* Si2Sb3 (space group C2/m): r2SCAN+rVV10 atomic volume 29.8 Å³/atom